Simulation summary

1. HfCs$_2$S$_3$ in Cmcm: GW (G0W0 from r2SCAN) computed bandgap 3.63 eV
2. BeKSb in P6$_3$/mmc: r2SCAN meta-GGA computed bandgap 1.07 eV
3. LiBa$_2$BO$_3$F$_2$ in Pmc2$_1$: r2SCAN meta-GGA electronic contribution to the dielectric constant from r2SCAN 2.95
4. CsCl-type BeCo: DFT-LDA TDDFT absorption depth at 30.4 nm 21.6 nm, TDDFT absorption depth at 58.4 nm 6.7 nm, TDDFT reflectance at 30.4 nm 0.78 %, TDDFT reflectance at 58.4 nm 19.0 %
5. InHSe2 in Cmc21: r2SCAN meta-GGA computed Kane energy E$_P$ of the lowest direct interband transition 0.00 eV, computed energy of the absorption threshold above the fundamental gap 0.67 eV
6. WTe$_2$ in R3m: HSE06+D3 computed direct band gap 1.76 eV, density 10.46 g/cm³, decomposition energy ΔE$_d$ (compound minus competing phases) 15 meV per atom [experimental value: WTe2 (orthorhombic, Pmn21): density 9.51 g/cm³]
7. PdIBr in P2$_1$/c: HSE06 hybrid DFT computed bandgap 1.75 eV
8. KZnSO$_4$Cl in P$\bar{1}$: r2SCAN meta-GGA density 2.44 g/cm³, decomposition energy ΔE$_d$ (compound minus competing phases) 19 meV per atom, cohesive energy 3.99 eV/atom